PET-OMat-S+D3(BJ) (machine-learned potential) gives La2S3 in Fddd a formation energy from the elements of -2.20 eV atom⁻¹. Measurements on La2S3 (phase not stated) find a formation enthalpy of -1180 kJ/mol (298 K, solution calorimetry).
DFT-PBEsol gives Ti4Ru8SnGe3 in Pm-3m a formation energy from the elements of -0.67 eV atom⁻¹.